Simulation summary

| Formula | Space group | System | Theory | Remark | Result | lab value |
|---|---|---|---|---|---|---|
| SnWS4 | Cm | - | hybrid DFT (HSE06) | - | D(E) averaged from about 0.2 eV below to about 0.2 eV above E_F 0.193 states/eV per atom | - |
| GeSi7 | I-42m | +1% biaxial strain in the (001) plane | revTPSS | - | strain energy 0.835 meV/atom; average of the two in-plane principal stresses (tension taken as positive) 1.608 GPa | - |
| Ru2Mo2VTi3N4 | C2, No. 5 | - | DFT-PBEsol | doubtful: it relaxed to a cell whose proportions differ from the given one's by over 8% | bulk modulus B 233 GPa | - |
| cesium aluminum selenide (CsAlSe3) | Cc, No. 9 | biaxially strained by -0.8% in the (001) plane | DFT (r2SCAN) | - | strain energy 0.372 meV/atom; average of the two in-plane principal stresses (tension taken as positive) -0.247 GPa | - |
| AgF | P63/mmc | - | TPSS | - | D(E) averaged from about 0.2 eV below to about 0.2 eV above E_F 0.359 states/eV per atom; average v_F 1.179 10⁵ m/s | - |
| rubidium potassium palladium bromide (RbKPdBr4) | Pmmm, No. 47 | - | PET-OMAD-S+D3(BJ) (machine-learned potential) | - | atomic volume 32 A^3/atom | - |
| BSi2P | I-42d, No. 122 | - | DFT (LDA) | - | calculated energy band gap 0.3 eV | - |
| magnesium zinc oxide (MgZnO2) | R3m, No. 160 | biaxially strained by +2% in the (0001) plane | WC | - | effective mass of electrons 0.23 m₀ | - |
| sodium mercury selenide (Na2HgSe2) | I4/mmm, No. 139 | biaxially strained by +1.6% in the (001) plane | evGW0@PBEsol | - | calculated energy band gap 2.8 eV | - |
| strontium cadmium oxide (Sr2Cd3O5) | Cmmm, No. 65 | - | BEEF-vdW | - | heat of formation -1.6 eV per atom | - |
| titanium niobium gallium carbide (TiNbGaC) | P-6m2, No. 187 | - | PET-OMat-S (machine-learned potential) | - | atomic volume 14 A^3/atom | - |
| CdI2-type NiO2 | - | sheared by +3.6% between the [1-100] and [0001] axes | rVV10 | doubtful: it relaxed to a cell whose proportions differ from the given one's by over 8% | strain energy 0.433 meV/atom; σ_shear 0.363 GPa | - |
| Y4AgCd | P4/mmm | - | MACE-MPA-0 (machine-learned potential) | - | bulk modulus B 49 GPa | - |
| zinc-blende BeS | - | biaxially strained by +1% in the (110) plane | sX-LDA | - | calculated energy band gap 3.5 eV | unstrained BeS (F-43m): band gap 5.5 eV |
| Mg3Be3S5Te | P3m1, No. 156 | - | r2SCAN0 | - | atomic volume 20 A^3/atom | - |
| B2 GaCo | - | sheared by +6.75% between the [001] and [110] axes | hybrid DFT (HSE06) | - | D(E) averaged from about 0.2 eV below to about 0.2 eV above E_F 0.274 states/eV per atom; average v_F 4.074 10⁵ m/s; strain energy 19.52 meV/atom; σ_shear 8.220 GPa | - |
| Ta3NbSe8 | R3m | - | HSE06+D3(BJ) | doubtful: the cell and its end members may not have kept one structure | TaSe2–NbSe2 mixing energy (R3m endmembers as reference) -8.068 meV/atom | - |
| TiWS2Se2 | P-6m2, No. 187 | at the lattice parameters of WNbS2Se2 | optB88-vdW | - | lowest zone-centre optic mode frequency (negative when imaginary) 19.47 cm^-1 | - |
| aluminum silicide (Al5Si) | P-62m, No. 189 | - | revTPSS | - | heat of formation 0.1 eV per atom | - |
| Cd2Mg2STe3 | Pmm2, No. 25 | - | PBEsol0+SOC | - | lowest zone-centre optic mode frequency (negative when imaginary) 37.18 cm^-1 | - |
| ScRh2NiB | P4/mmm | -3% biaxial strain in the (110) plane | DFT (r2SCAN) | - | calculated energy band gap 0.0 eV | - |
| BiSbO4 | I41/a, No. 88 | - | DFT (LDA) | - | harmonic mean of the directional hole effective masses 1.617 m₀ | - |
| InCuSiS4 | I-4, No. 82 | - | optB88-vdW | without LO-TO splitting | highest phonon wavenumber at q = 0 (without LO–TO splitting) 500 cm^-1 | - |
| Nb2AsP | Pc | +3.6% shear strain between [100] and [010] | DFT (r2SCAN) | - | strain energy 5.896 meV/atom; σ_shear 2.986 GPa | - |